First-principles data

- BaCs₃SbTe [P3m1, #156]: r2SCAN+rVV10 mass per unit volume 4.87 g/cc, cohesive energy Ec 2.74 eV atom⁻¹
- STl₂ [P6₃/mmc, #194]: HSE06+D3 mass per unit volume 8.34 g/cc, formation energy with respect to competing phases 30 meV atom⁻¹ [lab value: STl2 (R-3): density 8.5 g/cm³]
- BaIn₂O₅Sr [P4/mmm, #123]: DFT-r2SCAN mass per unit volume 6.34 g/cc, cohesive energy Ec 4.86 eV atom⁻¹
- Mg₂N₃V [Cc, #9]: DFT-r2SCAN mass per unit volume 3.45 g/cc, formation energy with respect to competing phases 6 meV atom⁻¹, cohesive energy Ec 4.90 eV atom⁻¹
- O₉Y₂Zr₃ [P1, #1]: DFT-r2SCAN mass per unit volume 5.64 g/cc, formation energy with respect to competing phases 48 meV atom⁻¹, cohesive energy Ec 7.41 eV atom⁻¹
- Pb2MgMoO6 [Pmn21]: DFT-r2SCAN mass per unit volume 8.02 g/cc, formation energy with respect to competing phases 40 meV atom⁻¹, cohesive energy Ec 4.99 eV atom⁻¹
- marcasite-type CuSe₂: DFT-r2SCAN mass per unit volume 6.27 g/cc, formation energy with respect to competing phases -7 meV atom⁻¹, cohesive energy Ec 3.12 eV atom⁻¹, N(EF) 0.47 per eV per atom
- CaSiZn [F4̄3m, #216]: DFT-HSE06 mass per unit volume 3.48 g/cc
- Cl₆Li₂Se [P3̄1m, #162]: DFT-r2SCAN mass per unit volume 2.67 g/cc, formation energy with respect to competing phases 105 meV atom⁻¹, cohesive energy Ec 2.56 eV atom⁻¹
- CsYO2 [P63/mmc]: DFT-r2SCAN mass per unit volume 5.71 g/cc, formation energy with respect to competing phases -40 meV atom⁻¹, cohesive energy Ec 5.51 eV atom⁻¹
- Ba₃Cl₂In₂O₅ [I4/mmm, #139]: DFT-r2SCAN mass per unit volume 5.79 g/cc, formation energy with respect to competing phases -4 meV atom⁻¹, cohesive energy Ec 4.83 eV atom⁻¹
- Li2HgOF2 [Cmc21]: DFT-r2SCAN mass per unit volume 5.57 g/cc, formation energy with respect to competing phases 113 meV atom⁻¹, cohesive energy Ec 3.50 eV atom⁻¹
- AlLi₂ [Cmcm, #63]: r2SCAN+rVV10 mass per unit volume 1.37 g/cc, formation energy with respect to competing phases -1 meV atom⁻¹, cohesive energy Ec 2.49 eV atom⁻¹, N(EF) 0.23 per eV per atom
- Nb2Ni3Ge [P63/mmc]: DFT-PBEsol mass per unit volume 9.23 g/cc, N(EF) 1.68 per eV per atom
- Rb2KAs [Fm-3m]: r2SCAN+rVV10 mass per unit volume 3.31 g/cc, formation energy with respect to competing phases 69 meV atom⁻¹, cohesive energy Ec 1.79 eV atom⁻¹
- KRbSe [Pnma, #62]: r2SCAN+rVV10 mass per unit volume 3.21 g/cc, formation energy with respect to competing phases -23 meV atom⁻¹, cohesive energy Ec 2.79 eV atom⁻¹
- Ca₃Ge₄Pd₄ [I4̄3m, #217]: DFT-r2SCAN mass per unit volume 6.10 g/cc, cohesive energy Ec 4.17 eV atom⁻¹, N(EF) 0.466 per eV per atom
- Cl₆HfIn₂ [P3̄m1, #164]: r2SCAN+rVV10 mass per unit volume 4.25 g/cc, formation energy with respect to competing phases 8 meV atom⁻¹, cohesive energy Ec 3.91 eV atom⁻¹
- N₃NaSi₂ [Cmc2₁, #36]: DFT-r2SCAN mass per unit volume 3.18 g/cc, formation energy with respect to competing phases -132 meV atom⁻¹, cohesive energy Ec 5.35 eV atom⁻¹
- Hf2BrCl [R3m]: DFT-PBE mass per unit volume 7.46 g/cc, formation energy with respect to competing phases 4 meV atom⁻¹, cohesive energy Ec 5.02 eV atom⁻¹, N(EF) 0.16 per eV per atom
- LiCaPd2Sb2 [P-3m1]: DFT-r2SCAN mass per unit volume 6.66 g/cc, formation energy with respect to competing phases 10 meV atom⁻¹, cohesive energy Ec 3.63 eV atom⁻¹, N(EF) 0.45 per eV per atom
- La2Au2Cd [P4/mbm]: DFT-r2SCAN mass per unit volume 9.77 g/cc, formation energy with respect to competing phases -5 meV atom⁻¹, cohesive energy Ec 3.96 eV atom⁻¹, N(EF) 0.81 per eV per atom
- Ir₅Li₂₅Lu₆ [P4/mmm, #123]: DFT-r2SCAN mass per unit volume 5.07 g/cc, formation energy with respect to competing phases 28 meV atom⁻¹, cohesive energy Ec 3.09 eV atom⁻¹, N(EF) 0.47 per eV per atom
- FNaSn [P4/mmm, #123]: r2SCAN+rVV10 mass per unit volume 4.53 g/cc, formation energy with respect to competing phases 350 meV atom⁻¹, cohesive energy Ec 3.47 eV atom⁻¹, N(EF) 0.24 per eV per atom
- CoMoN₂ [R3m, #160]: DFT-r2SCAN mass per unit volume 7.44 g/cc, formation energy with respect to competing phases 119 meV atom⁻¹, cohesive energy Ec 5.22 eV atom⁻¹
- P₃Pd₉Si₂Sr [P6₃/mmc, #194]: DFT-r2SCAN mass per unit volume 7.81 g/cc, cohesive energy Ec 4.51 eV atom⁻¹, N(EF) 0.538 per eV per atom
- B₂BaRhRu [I4̄m2, #119]: DFT-r2SCAN mass per unit volume 6.76 g/cc, formation energy with respect to competing phases -8 meV atom⁻¹, cohesive energy Ec 5.71 eV atom⁻¹, N(EF) 0.57 per eV per atom
- BSeBr [P21/c]: r2SCAN+rVV10 mass per unit volume 3.73 g/cc, formation energy with respect to competing phases 54 meV atom⁻¹, cohesive energy Ec 3.80 eV atom⁻¹
- ErTaO4 [I41/amd]: DFT-r2SCAN mass per unit volume 7.99 g/cc, formation energy with respect to competing phases 157 meV atom⁻¹
- FKNbO₂ [P4/mmm, #123]: r2SCAN+rVV10 mass per unit volume 4.50 g/cc, formation energy with respect to competing phases 121 meV atom⁻¹, cohesive energy Ec 5.66 eV atom⁻¹, N(EF) 0.15 per eV per atom [lab value: FKNbO2 (cubic perovskite, Pm-3m): density 4.67 g/cm³ (X-ray density)]
- dolomite-type B₂BaO₆Ti: DFT-r2SCAN mass per unit volume 4.18 g/cc, formation energy with respect to competing phases -8 meV atom⁻¹, cohesive energy Ec 6.67 eV atom⁻¹
- BrClNbO [C2, #5]: r2SCAN+rVV10 mass per unit volume 4.27 g/cc, cohesive energy Ec 5.05 eV atom⁻¹